Simulation summary

DD-r2SCANH gives K4Cu2AsSb (space group Amm2) a calculated widest DOS gap near the Fermi level EF of 2.133 eV and a calculated gap between the highest occupied and lowest unoccupied levels of 2.133 eV. optPBE-vdW gives the point defect Se_Nb in orthorhombic potassium metaniobate (1 in 6) (remark: doubtful) a total spin magnetic moment of the cell of 0.499 μB and a largest atomic spin magnetic moment of 0.107 μB. PET-OMAD-S (machine-learned potential) gives ordered Hf0.5Ti1.5Ga (space group Pmc21, #26) a formation energy from the elements of -0.37 eV/atom. r2SCAN+SOC gives the (10-11) surface of Nb6Ru7 (space group R-3m) (4.4 Å film) a calculated Eg of 0.00 eV. r2SCAN+SOC gives Hf6InN(11-20) surface (space group R-3, #148) (4.2 Å film) a calculated Eg of 0.00 eV. r2SCAN+D3(BJ)-ATM predicts that the (100) surface of CaAg2SnS4 (space group I-42m) (15.3 Å film) has a calculated Eg of 1.65 eV. OFR2 predicts that the point defect Ir_Co in Co3CuMg2O8 (space group R3m, #160) (1 in 6) has a total spin magnetic moment of the cell of 4 μB and a largest atomic spin magnetic moment of 0.618 μB. HSE06 predicts that the point defect Sb_Sn in F6HSnTl (space group P1, #1) (1 in 4) (remark: doubtful: it includes the strain energy of another functional's geometry) has a substitution energy E_sub of 1.80 eV. HSE06 gives a (110) film of Ga2Y3Zn (about 10 Å thick, with In for the outermost Ga) a calculated Eg of 0.00 eV. HSE06 predicts that CuHfPdSi2(100) surface (space group I-4m2, #119) (3.8 Å film) (remark: doubtful) has a work function φ of 4.19 eV. r2SCAN predicts that the point defect Re_Ru in H6Na4Ru (space group R-3c, #167) (1 in 4) (remark: doubtful: the run may have ended in a false, metastable or unconverged electronic or spin state) has a substitution energy E_sub of 2.23 eV. BLYP predicts that Al3Ni5(100) surface (space group Pbam, #55) (7.4 Å film) has a D(E) averaged from about 0.2 eV below to about 0.2 eV above EF of 0.572 states/eV per atom. PBEsol gives the point defect v_V× in F6MoV (space group R-3, #148) (32-atom cell, from the pure elements) a ΔEf of 2.57 eV. PBEsol predicts that the point defect V_In× (next to 1 Hg and 5 Te) in HgIn4Te3 (space group P2/c, #13) (32-atom cell) has a D(E) averaged from about 0.4 eV below to about 0.4 eV above EF of 0.378 states/eV per atom. vdW-DF2 gives the (100) surface of LaIrRhSnP (space group P4/nmm) (4.1 Å film) a calculated Eg of 0.00 eV. r2SCAN predicts that the point defect V_Pd× (13-fold site) in Pd2Sn (space group P-62m, #189) (27-atom cell) has an average outward movement of the atoms coordinating the defect site of -0.016 Å and a largest atomic shift in the host crystal of 0.067 Å.